Calculated properties

1. fcc Au, Ir_Au center, site fraction 1/27: PBEsol (remark: doubtful) ΔE_sub 1.19 eV
2. Rb2AgCrCl6 (Fm-3m), neutral Ag-on-Cr antisite, 40-atom cell: BEEF-vdW (remark: doubtful: the moment doesn't fit the electron count, so bands are partly filled on this k-mesh) net spin magnetisation per cell 9.36 Bohr magnetons, largest local spin magnetic moment μ_spin 2.910 Bohr magnetons
3. aluminum sulfide Al2S3 (C2/m), V_S⁰ center (site 2 of 3), 60 atoms/cell: r2SCAN average outward displacement of the defect's nearest neighbors -0.119 angstrom, greatest distance moved by any host atom 0.568 angstrom
4. Ca4Tl4S4BrCl3 (R3m): rev-vdW-DF2 effective mass of electrons 1.24 m_e
5. titanium cobalt nickel silicide TiCoNi2Si2 (P21/m), (001) facet, 13.9 Å slab: PBEsol DOS near E_F (about ±0.2 eV) 0.684 states/eV per atom
6. intermetallic Pt2Al (100) (Pnma), 5.4 Å slab: r²SCAN+SOC (remark: doubtful: it includes the strain energy of another functional's geometry) surface energy per unit area 1.91 J m⁻²
7. intermetallic V2MoAl (P42/mmc): PBEsol DOS near E_F (about ±0.4 eV) 1.197 states/eV per atom, arithmetic mean of the Voigt and Reuss shear moduli 60.32 GPa, Hill Young's modulus E_H 164.0 GPa, c11 331.0 GPa, c12 119.8 GPa, c13 140.9 GPa
8. tantalum copper nitride Ta17CuN18 (R3m): HISS DOS near E_F (about ±0.4 eV) 0.142 states/eV per atom
9. calcium indium nitride Ca3InN3 (Cmcm), (001) facet, 12.5 Å slab: r2SCAN electron affinity (EA) 3.05 eV
10. zinc lead sulfide Zn3PbS4 (Pm-3m): HSE06 calculated VBM–CBM gap 0.00 eV
11. lanthanum indium antimonide La6In2Sb, slab cut parallel to the (10-10) plane, thickness ≈ 8 Å, indices referred to the ordered cell, Al substituted for the outermost In: AM05 work function 2.24 eV
12. silver gold aluminum oxide AgAuAl2O4 (P-6m2), Cd_Al center, site fraction 1/8: r2SCAN (remark: doubtful: the moment doesn't fit the electron count, so bands are partly filled on this k-mesh) net spin magnetisation per cell 0.787 Bohr magnetons, largest local spin magnetic moment μ_spin 0.135 Bohr magnetons
13. Mg2SeTe (P3m1), (11-20) surface, 13.2 Å film: PBEsol surface energy per unit area 0.35 J m⁻²
14. tetragonal SrHfO3 (I4/mcm), In substituting for Sr, 1 in 8: LDA net spin magnetisation per cell 0.999 Bohr magnetons, largest local spin magnetic moment μ_spin 0.358 Bohr magnetons
15. hafnium tantalum niobium sulfide HfTaNb2S8 (C2/m): r²SCAN+D3(BJ) formation energy per atom -1.40 eV/atom
16. indium aluminum antimonide InAl5Sb6 (Pm), Al_i⁰ center, 24-atom supercell, referenced to the pure elements: PET-OMat-S (machine-learned potential) E_form 1.92 eV
17. MgHgZn2Te2Se2 (C2): PBE0 calculated VBM–CBM gap 2.35 eV
18. CsI2Br (001) (Pnma), 14.5 Å slab: HSE06 calculated VBM–CBM gap 3.07 eV
19. intermetallic La3Au3Zn8 (P-1), Zn_La⁰ center (17-fold site), 28-atom supercell, referenced to the pure elements: r²SCAN+SOC (remark: doubtful: it includes the strain energy of another functional's geometry) E_form 2.69 eV
20. potassium manganese antimonide KMnSb (P4/nmm), (100) facet, 4.5 Å slab: PBEsol (remark: not the ground state) DOS near E_F (about ±0.2 eV) 0.640 states/eV per atom, spin polarization near the Fermi level -4.24 %, largest local spin magnetic moment μ_spin 3.443 Bohr magnetons
21. titanium tin sulfide TiSnS4 (P21/c), (010) facet, 9.2 Å slab: PBEsol surface energy per unit area -0.11 J m⁻²
22. WMoSTe3 (Pm): LMBJ calculated VBM–CBM gap 0.85 eV
23. palladium antimonide Pd3Sb2 (Ibam), V_Sb⁰ center, 30 atoms/cell: PBEsol DOS near E_F (about ±0.4 eV) 0.432 states/eV per atom
24. hafnium zirconium carbide Hf2ZrC3 (I4/mmm), (110) facet, 6.9 Å slab: PBEsol surface energy per unit area 1.95 J m⁻²